DFT results

| formula | space group | case | method | remark | result |
|---|---|---|---|---|---|
| BeCo2Si | P4/mmm | - | HSE06 | - | B0 248 GPa |
| RuCoAg2Al6 | P3m1 | -3.6% biaxial strain in (10-10), no Poisson relaxation | HSE06 | - | calculated E_gap 0.00 eV |
| Mg2AgAlS4 | Aem2 | - | PET-MAD-S 1.6 (machine-learned potential) | - | shear sound speed (polycrystalline) 2.586 km s⁻¹; θD from elastic constants 309.0 K |
| Nb7Co | Im-3m | - | PET-OMat-S (machine-learned potential) | - | lowest zone-center optical phonon frequency (negative if imaginary) 71.02 1/cm |
| TiAlO3 | Pnma | +3% uniaxial strain along [010] | r2SCAN | - | DOS near EF (about ±0.4 eV) 0.256 states/eV per atom; spin polarisation in the vicinity of the Fermi level 99.91 %; largest atomic spin magnetic moment 0.926 μB; E_strained − E_unstrained 4.747 meV atom⁻¹; σ_uniaxial (tensile > 0) 5.407 GPa |
| cubic perovskite KNiF3 | - | ε_biax = -1.5% in the (001) plane | r2SCAN | - | me* 2.47 m_0 |
| ordered Ge0.5Si0.5O2 | P-421m | - | PBEsol | without LO-TO splitting | top zone-centre optical mode 873 1/cm |
| EuMgBi2 | I4/mmm | - | SevenNet-0 (machine-learned potential) | - | B0 24 GPa |